La4NpN5 (#139) | DFT-r2SCAN | formation enthalpy -1.53 eV/atom
VSeCl (P-3m1) | r2SCAN+rVV10 | formation enthalpy -1.25 eV/atom